First-principles data

Task: estimate the HSE06 result for the (001) surface plane of reidite-type HfSiO$_{4}$ (terminated by 2 O over HfSi, from the bulk band edges).
Answer: electron affinity 2.12 eV

Task: estimate the HSE06 result for the (001) surface plane of Zn$_{2}$La$_{2}$O$_{5}$ in Pnma (terminated by 2 O over 2 O, O and Zn, from the bulk band edges).
Answer: ionization energy 5.18 eV

Q: What does r²SCAN+U give for the neutral Vac$_\text{O}$ defect in FeAsO$_{4}$ in P$\bar{1}$ (Wyckoff 2i, x = 0.26, y = 0.29, z = 0.48, oxygen-rich growth)?
A: The defect formation energy is 2.53 eV.

Task: estimate the r²SCAN+rVV10 with HSE06 band edges result for Bi on In's site in zinc-blende InAs in F-43m (in the growth that favours it most) (remark: further charges may be stable).
Answer: formation energy with Fermi level in mid gap 0.90 eV